IrPS3Se (C2/m), nanosheet, 2 layers | r2SCAN+D3(BJ) | E_vac − E_VBM: 5.89 eV
KGaH2 (Cmcm), (001) surface, 13.5 Å film | DFT (LDA) | E_vac − E_VBM: 2.62 eV
Cs2TeCl4Br2 (I4/mmm), (101) surface, 12.2 Å film | rSCAN | E_vac − E_VBM: 6.17 eV
Bi2Te2Se (010) surface (P2_1/m), 4.3 Å film | DFT-PBEsol | E_vac − E_VBM: 5.25 eV
MgMn2F6 (0001) surface (R-3), 15.2 Å film | r2SCAN+rVV10 (remark: doubtful: the cell's symmetry or starting geometry may have kept it from a lower structure) | E_vac − E_VBM: 6.65 eV
Cu2O (Pn-3m), (311) surface, 7.6 Å film | HISS | E_vac − E_VBM: 6.04 eV; vs observed: Cu2O (Pn-3m): ionisation energy = 5.15 eV (photoemission threshold)
CdZn2O3 (I-4m2), (100) surface, 5.0 Å film | hybrid DFT (HSE06) | E_vac − E_VBM: 6.27 eV
SrAg2GeS4 (001) surface (I222), 11.4 Å film | DFT-PBEsol | E_vac − E_VBM: 5.00 eV